Calculated properties

We ran CCSD(T)//ωB97X-D3(BJ) on the protolytic cleavage of a ligand from SnCl4 by HN(CH3)2 yielding Sn(N(CH3)2)Cl3 and HCl in the gas phase and found that its reaction enthalpy at 298 K is 52.8 kJ/mol.

We ran PW6B95-D3(BJ)//ωB97X-D3(BJ) on the bimolecular gas-phase exchange Ti(CH3)Cl3 + SiCl4 → TiCl4 + SiCl3CH3 (remark: not checked against measurements) and found that its reaction enthalpy at 298 K is -86.5 kJ/mol.

When the gas-phase conversion of WH(O)Cl3 to WH2(O)Cl2 via protonolysis by H2 with release of HCl is calculated with PBE0-D3(BJ)//ωB97X-D3(BJ) (remark: the same calculation in ωB97M-V missed its lab check on transition metals' reaction enthalpies), the reaction enthalpy at 298 K is 59.8 kJ/mol.

We ran PBE0-D3(BJ)//ωB97X-D3(BJ) on the gas-phase oxidative addition Rh(EtCp) + H2O → RhH(EtCp)(OH) (remark: the same calculation in ωB97M-V missed its lab check on transition metals' reaction enthalpies) and found that its reaction enthalpy at 298 K is -111.2 kJ/mol.

We ran PW6B95-D3(BJ)//ωB97X-D3(BJ) on the gas-phase protolysis Pt(CH3)2CpCl + HCl → Pt(CH3)CpCl2 + CH4 (remark: the same calculation in ωB97M-V missed its lab check on transition metals' reaction enthalpies) and found that its reaction enthalpy at 298 K is -52.3 kJ/mol.

We ran PBE0-D3(BJ)//ωB97X-D3(BJ) on the gas-phase protolysis Ru(acac)3 + HI → Ru(acac)2I + Hacac (Hacac: acetylacetone (enol), acac: acetylacetonate) (remark: the same calculation in ωB97M-V missed its lab check on transition metals' reaction enthalpies) and found that its reaction enthalpy at 298 K is 25.7 kJ/mol.

We ran PW6B95-D3(BJ)//ωB97X-D3(BJ) on the Ta(CH2)(CH3)2Cl2 + HBr abstraction channel of the gas-phase Br + Ta(CH3)3Cl2 reaction (remark: the same calculation in ωB97M-V missed its lab check on transition metals' reaction enthalpies) and found that its reaction enthalpy at 298 K is 39.7 kJ/mol.

When the gas-phase abstraction Ru(C6H6)(chd) + F → Ru(cyclo[CH2CHCHCHCHCH])(C6H6) + HF (chd: 1,3-cyclohexadiene) is calculated with r²SCAN-D4//ωB97X-D3(BJ) (remark: the same calculation in ωB97M-V missed its lab check on transition metals' reaction enthalpies), the reaction enthalpy at 298 K is -211.3 kJ/mol.

When the gas-phase ligand exchange Pt(CH3)3Cp + Si2H6 → PtH(CH3)2Cp + CH3SiH2SiH3 is calculated with PBE0-D3(BJ)//ωB97X-D3(BJ) (remark: not checked against measurements), the reaction enthalpy at 298 K is -55.3 kJ/mol.

When the protolytic cleavage of a ligand from InCl3 by (CH3)2NNH2 yielding In(CH3N(CH3)NH)Cl2 and HCl in the gas phase is calculated with r²SCAN-D4//ωB97X-D3(BJ), the reaction enthalpy at 298 K is 72.0 kJ/mol.

We ran PW6B95-D3(BJ)//ωB97X-D3(BJ) on the abstraction reaction Ni(TMEDA)Cl2 + NH2 -> Ni(CH3N(CH2)CH2CH2N(CH3)CH3)Cl2 + NH3 (gas phase) (tmeda: tetramethylethylenediamine) (remark: the same calculation in ωB97M-V missed its lab check on transition metals' reaction enthalpies; spin-contaminated) and found that its reaction enthalpy at 298 K is -109.3 kJ/mol.

When the gas-phase silylation GeH4 + SiH2Cl2 → GeH3SiHCl2 + H2 is calculated with PBE0-D3(BJ)//ωB97X-D3(BJ) (remark: not checked against measurements), the reaction enthalpy at 298 K is -6.2 kJ/mol.

When the homogeneous gas reaction in which Ru(CO)3 oxidatively adds PH3 to afford RuH(PH2)(CO)3 is calculated with PBE0-D3(BJ)//ωB97X-D3(BJ) (remark: the same calculation in ωB97M-V missed its lab check on transition metals' reaction enthalpies), the reaction enthalpy at 298 K is -168.9 kJ/mol.

We ran ωB97M-V//ωB97X-D3(BJ) on the gas-phase ligand exchange RuH2Cl2 + AlH3 → RuH3Cl + AlH2Cl (remark: not checked against measurements; a species has a lower, rearranged form; a species is a high-lying singlet, not what would really form) and found that its reaction enthalpy at 298 K is -56.9 kJ/mol, its Gibbs energy of reaction at 100 °C and 1 bar is -60.3 kJ/mol, its Gibbs energy of reaction at 200 °C and 1 bar is -61.4 kJ/mol, its Gibbs energy of reaction at 300 °C and 1 bar is -62.6 kJ/mol and its Gibbs energy of reaction at 400 °C and 1 bar is -63.8 kJ/mol.

When the gas-phase conversion of SiH2I2 to SiH2INHN(CH3)2 via protonolysis by (CH3)2NNH2 with release of HI is calculated with r²SCAN-D4//ωB97X-D3(BJ), the reaction enthalpy at 298 K is 9.5 kJ/mol.

When the gas-phase abstraction Rh(MeCp)(chd) + NH2 → Rh(cyclo[CH2CHCHCHCHCH])(MeCp) + NH3 (chd: 1,3-cyclohexadiene) is calculated with ωB97M-V//ωB97X-D3(BJ) (remark: this method missed its lab check on transition metals' reaction enthalpies), the reaction enthalpy at 298 K is -108.9 kJ/mol, the Gibbs energy of reaction at 100 °C and 1 bar is -113.4 kJ/mol, the Gibbs energy of reaction at 200 °C and 1 bar is -114.5 kJ/mol, the Gibbs energy of reaction at 300 °C and 1 bar is -115.6 kJ/mol and the Gibbs energy of reaction at 400 °C and 1 bar is -116.7 kJ/mol.